GaAu3 (Pnma)
functional: r2SCAN
density of states within about 0.4 eV of the Fermi level: 0.231 states/eV per atom